1. GaMg2 (space group P-62c, No. 190), r2SCAN structure: PBEsol average Fermi velocity 7.14 ×10⁵ m/s
2. clean (111) facet of Pt, HfCl4 adsorbed on a full inhibitor layer of 3-hexyne (bound by hexyne → C6H9* + ½ H2; 3.0 per nm²), 1.67 nm² cell: r²SCAN+rVV10 (remark: not checked against measurements) non-dissociative adsorption energy (negative if bound) -0.52 eV
3. Cu (space group Fm-3m), off-center O on Cu's site: RPBE (remark: not checked against measurements) defect formation energy relative to the lowest-energy O site 0.22 eV
4. gas-phase reaction GaMe2(SMe) → GaMe2 + SMe: ωB97M(2)//PBE0-D3(BJ) (remark: not checked against measurements) BDE_298 352.2 kJ mol⁻¹
5. a shorted capacitor of tetragonal (P4mm) KNbO3 (001) between Rh(001) electrodes, 17 cation planes thick, ending in KO, fcc Rh strained to fit the film, abrupt single-domain model: RPBE on r²SCAN+rVV10 geometries (remark: the same calculation in HSE06 missed its lab check; a band edge is near the Fermi level in r2SCAN+rVV10, so carriers may spill into the film) electron barrier Φe at the interface with negative bound polarization charge 0.65 eV, electron barrier height for polarization directed toward the interface 0.07 eV, p-type Schottky barrier with polarisation pointing away from the interface 0.99 eV, hole SBH at the interface on the head side of the polarization vector 1.57 eV
6. gas-phase reaction Mg(NEtMe)2 + NH3 → Mg(NH2)(NEtMe) + HNEtMe: transition-state theory on CCSD(T)//PBE0-D3(BJ) (remark: not checked against measurements; the saddle lies below the separated products; the reactants first form a complex; the barrier from the reactants' complex may be much higher) base-10 logarithm of the per-molecule reaction rate in s⁻¹ at 300 °C and p(co-reactant) = 100 Pa 6.9, base-10 logarithm of the per-molecule reaction rate in s⁻¹ at 400 °C and p(co-reactant) = 100 Pa 6.3
7. CdMo6Se8 (space group R-3, No. 148), r2SCAN structure: r²SCAN with spin–orbit coupling + Boltzmann transport with a constant mean free path (remark: the same calculation in r2SCAN missed its lab check) initial slope dρ_H/dB of the ordinary Hall resistivity for B ∥ a at 295 K (negative if electron-like) 10.8 ×10⁻¹⁰ m³/C, low-field ordinary Hall coefficient RH at 295 K for B ∥ c 8.25 ×10⁻¹⁰ m³/C, ordinary Hall effect (OHE) coefficient averaged over orientations at 295 K (weak field, negative for electrons) 9.93 ×10⁻¹⁰ m³/C
8. zincite (zinc monoxide), Ag replacing Zn, charge +1, spin 1, about Cs symmetry, nucleus: O with 3 Zn at 1.95 to 2.00 Å and 1 Ag at 2.09 Å, 2.09 Å from the atom with the most spin, mean of 2 alike: r²SCAN on HSE06 geometries nuclear quadrupole coupling constant of ¹⁷O -1.80 MHz, spin-up minus spin-down electron count in the atom's Voronoi cell 0.179 electrons
9. clean (110) facet of W, reaction Ru(EtCp)2 → C14H17Ru* + H* (by C-H scission; Ru(EtCp)2 = bis(ethylcyclopentadienyl)ruthenium) at a full inhibitor layer of butanal (bound by butanal → C4H7O* + ½ H2; 4.0 per nm²), less one molecule per cell,, 1.48 nm² cell: optB88-vdW//r²SCAN+rVV10 (remark: not checked against measurements) ETS − E(separated reactants) -0.19 eV, Ea from the adsorbed state 0.91 eV, ΔETS, inhibited minus uninhibited surface, each at its best site 2.93 eV, reaction energy to the adsorbed products, relative to the separated reactants -0.97 eV
10. rutile modification of TiO2, (101) film strained 50% of the way to the lattice of IrO2, space group P21/c, the ideal rutile cell's axes: PBEsol on r²SCAN+rVV10 geometries (remark: this method missed its lab check) electronic contribution to the permittivity along a 7.50, electronic dielectric constant ε∞ along b 7.37, ε^∞_cc 8.83
11. In–As bond-breaking step in the wet etching of InAs (modeled by the In(OH)2(H2O)-AsH2 cluster) by CH3COOH(aq), 3 further explicit waters, etchant at 1 mol/L, a path on which the metal first binds the new group: ωB97M-V/C-PCM//B3LYP-D4 (remark: this method missed its lab check; the change with temperature is unreliable; the metal has fewer neighbors than in many solids, so may react far more easily than its film; the metal may hold too few waters; ωB97M-V's barriers on metals are below measured ones) log10 of the per-bond transition state theory rate in s⁻¹ at 80 °C in 1 M etchant -3.9
12. gas-phase reaction ReO3F → ReO3 + F: PBE0-D3(BJ) Re-F bond length to the leaving ligand in the reactant 1.833 Å, sum of Wiberg-Mayer bond orders to the leaving ligand 0.66, inverse compliance constant of the breaking bond 522 N/m, total Bader charge of the departing ligand in the reactant complex -0.60 e, electronic dissociation energy to frozen fragments 540 kJ mol⁻¹
13. amorphous InGaZnO4 of low density (5.24 g/cm³), O atom (neighbours Zn at 1.84 Å (which has 4 O), In at 2.09 Å (5 O), In at 2.14 Å (5 O); 2.79 Å from the defect) at an O vacancy (charge +2; the missing O was bonded to 1 Ga and 3 Zn; nearest metals Zn at 1.8 Å, Ga at 2.0 Å, Zn at 2.8 Å, Zn at 2.8 Å and In at 3.5 Å), 1 eV broadening, energy scale calibrated to ZnO's measured peak: LAK with a full core hole on r²SCAN geometries (remark: such values missed their lab check; a learned potential made the glass; includes a lasting rearrangement of the glass) O K-edge onset energy (σ = 0.25 Mb) 531.38 eV, O K-edge XAS centroid (528–548 eV) 538.59 eV, O K-edge NEXAFS peak position (1st of 3) 532.8 eV, O K-edge absorption peak energy (2nd of 3 peaks) 537.6 eV, position of the 3rd of 3 oxygen K-edge X-ray absorption peaks 544.4 eV
14. gaseous NbF4(C2H4), name: (ethylene)tetrafluoroniobium: ωB97M-V//ωB97X-D3(BJ) (remark: not checked against measurements) IP_ad 7.73 eV
15. gas-phase dissociative ionization e⁻ + ZnMe(OMe) → ZnMe + OCH3⁺ (rearranged) + 2 e⁻: PBE0-D3(BJ)//ωB97X-D3(BJ) (remark: not checked against measurements) 0 K thermochemical threshold energy 10.86 eV
16. am-Al2O3 with a surface OH concentration of 7.2 per nm², surface Al atom (bonded to 5 O, and to N of the adsorbate; 1.8 Å below the adsorbate-free surface's top heavy atom) beside intact adsorbed SiH3(NEt2), coverage 0.90 per nm²: PBEsol ΔSCF on r²SCAN+rVV10 geometries (remark: its lab check passed, but had no case like this; one small patch, and a learned potential made the glass; the surface is metastable, as it has a lower form) ΔBE(Al 2p3/2) vs. the substrate peak 0.64 eV
17. H_i in a-In-Zn-O (In:Zn = 1:2), 156-atom sample no. 3, Fermi level at the conduction band minimum, against ½H2: HSE06 (remark: a learned potential made the glass; not checked against measurements) formation energy E^f[X^q] of the lowest-energy site, q = +1 -1.41 eV, minimum E_form over sites (q = -1, non-hydride structures omitted at q = -1) 0.75 eV
18. bare anatase TiO2(101) slab, ordered monolayer of the phosphonic acid C12H27O3P (R-PO(OH)2 → RPO3H* + H*, R = dodecyl, H* on a surface anion), 2.58 molecules per nm², 1 per cell: optB88-vdW on rev-vdW-DF2 geometries (remark: this kind of calculation missed its lab check; such changes were mostly too negative) WF shift vs. uncoated substrate (flat-band vacuum-level step) -1.36 eV
19. diamond-cubic germanium, vacancy, net spin 1 μB at charge -1 and 2 μB at charge -2, in a metastable form at charge -1: HSE06 (remark: the spin is unsure; less sure for a partly filled level; depends on the cell's size; such barriers missed their lab check, and real ones can be far lower) classical activation energy for electron capture at charge -1, from the CC diagram 1.06 eV, Marcus activation energy for electron capture by the defect in charge state -1 2.20 eV, ΔEb for h⁺ capture (Marcus), initial charge state -2 1.13 eV
20. asymmetric 61.9° grain boundary (1 -5 5)/(-7 -1 1) (Σ17) in CsCl-type RhAl: r²SCAN excess volume per area, ΔV/A 0.47 Å, minimum Al-Al distance 2.69 Å, minimum Al–Rh separation 2.38 Å, minimum Rh-Rh distance 2.55 Å
21. CH3CH2CH3 adsorbed on Hf/N-terminated HfN(100): rev-vdW-DF2 (remark: the program warned about an electronic state) adsorbate C–C bond length 1.53 Å
22. Mo(110)-(2×1) with 0.5 ML of O in threefold hollow sites, Ga atom (in C2H6Ga; bonded to 2 C, and to 2 O of the surface) of reacted GaMe3 (split into C2H6Ga (on O) and CH3 (on Mo)), coverage 0.89 per nm²: RPBE ΔSCF on r²SCAN+rVV10 geometries (remark: its lab check passed, but had no case like this; its calibration, in a metal, may not carry over; other products may be lower) Ga 2p3/2 binding energy (referenced to the Fermi level, calibrated to one measured line) 1117.37 eV
23. Ca2CdPt2 (space group Immm, No. 71), r2SCAN structure, axes a < b < c: PBEsol + Boltzmann transport with a constant mean free path (remark: the same calculation in r2SCAN missed its lab check) Hall carrier density at 295 K from the absolute value of the average Hall coefficient 5.03 ×10²² cm⁻³, Hall mobility at 295 K normalized to a 1 nm mean free path 0.852 cm² V⁻¹ s⁻¹
24. Fe-for-Ti substitution complexed with V_O at a tetragonal PbTiO3 180° DW (wall plane (100)), with a and b clamped to SrTiO3, charge +1, defect at (0.5, 0.5, 0.5) and (0, 0.5, 0.5) of the non-polar parent's cell, one defect per 65 Å² of wall: PBEsol on r²SCAN+rVV10 geometries (remark: not checked against measurements; uncorrected for its images' field, which can attract the wall) binding energy between defect and domain wall, Eb > 0 for attraction 0.303 eV, absolute energy difference between the two domains 0.001 eV
25. NiSi (nickel monosilicide) (space group Pnma, No. 62), Co replacing Ni: r²SCAN Bader charge on Co -0.60 e, local magnetic moment on Co 0.0 μB, defect relaxation volume -1.1 Å3, d_min(Co-Si) 2.24 Å, d_min(Co-Ni) 2.64 Å
26. C vacancy near the interface of SiO2 on 4H-SiC(11-20), 0.8 Å into the 4H-SiC from interface 2, at a site bonded to 1 O + 3 Si: r²SCAN (remark: one site in one model; the defect moves or rebonds away from this site; includes a wider rearrangement of the stack; a charge may be bound only by the small cell; an unsure charge correction; the same calculation in HSE06 missed its lab check) 0/-3 CTL referenced to the 4H-SiC VBM 2.27 eV
27. diamond cubic Si (space group Fd-3m), B on Si's site next to a vacancy of Si, charge +1, C3v symmetry, atom: the defect's B, with 3 Si as neighbours: r²SCAN on-site force constant along the stiffest axis (all other atoms fixed) 15.8 eV/Å², middle eigenvalue of the on-site force-constant matrix with all other atoms held fixed 15.8 eV/Å², lowest eigenvalue of the single-atom Hessian (all other atoms frozen) 5.47 eV/Å²
28. Cl substituting for Ni at the coincidence interface of Pnma NiSi(010) with Ta-terminated WC-type TaN(0001), one solute atom per 1.42 nm², matched at 5:19 surface cells, rotated by 7.4°, TaN strained by 3.5% and -3%: r²SCAN (remark: not checked against measurements; an idealized interface, with no sites tried inside the TaN) segregation energy at the most stable site, relative to a substitutional site in bulk NiSi (negative = favorable segregation) -3.18 eV
29. amorphous InGaO_x (In/Ga = 1/2), In atom (neighbours O at 2.08, 2.09, 2.13, 2.20, 2.25 and 2.55 Å; nearest metal Ga at 2.98 Å; 4.0 Å from the defect) at an O vacancy (charge +1; the missing O was bonded to 1 In and 3 Ga; nearest metals Ga at 2.1 Å, In at 2.1 Å, Ga at 2.2 Å, Ga at 2.4 Å and Ga at 3.2 Å): HSE06 on r²SCAN geometries (remark: a learned potential made the glass; it may ionize in a larger cell; this form is never the stable one in HSE06) s-channel spin population in the atom's projector augmented-wave sphere 0.003 electrons, l = 1 projected spin population in the atom's PAW augmentation sphere 0.000 electrons, d spin density integrated over the atom's PAW sphere 0.000 electrons
30. non-polar orthorhombic (Pbcn) Hf0.5Zr0.5O2 with Ge on 3.12% of the cation sites and uncompensated vacancies on 1.56% of the O sites, stress-free, one quasi-random Zr16Hf15GeO63 cell: r²SCAN+rVV10 effective number of nearest neighbors of Ge 4.1, average bond length lav of Ge 2.068 Å, effective number of nearest neighbors of Hf 5.8, average bond length lav of Hf 2.077 Å, effective number of nearest neighbors of Zr 5.7, average bond length lav of Zr 2.092 Å
31. non-crystalline In–Ga–Zn oxide with [In]:[Ga]:[Zn] = 3:1:1, In atom (bonded to 6 O; 3.84 Å from the defect) at an O vacancy (charge 0; the missing O was bonded to 3 In and 1 Ga; nearest metals In at 1.7 Å, Ga at 1.7 Å, In at 2.6 Å, In at 2.8 Å and In at 3.5 Å): HSE06 on r²SCAN geometries (remark: such values missed their lab check, which had only other elements; a learned potential made the glass) quadrupole coupling constant C_Q of ¹¹⁵In -190 MHz
32. cleavage of the Si–O bond in Si(OH)3-OH by aqueous H2PO4⁻, 3 further explicit waters, etchant at 1 mol/L, associative path: r²SCAN-D4/SMD//B3LYP-D4 (remark: this method missed its lab check) ΔG‡(25 °C, largest rise from reactants or any earlier minimum) 50.2 kJ mol⁻¹, log10 of the per-bond transition state theory rate in s⁻¹ at 25 °C in 1 M etchant 4.0